DFT results

| Formula | Symmetry | Functional | E_form [eV per atom] | measured |
|---|---|---|---|---|
| TiAl | P-6m2 | AM05 | -0.26 | TiAl (γ, P4/mmm): formation enthalpy -75.32 kJ/mol (300 K) |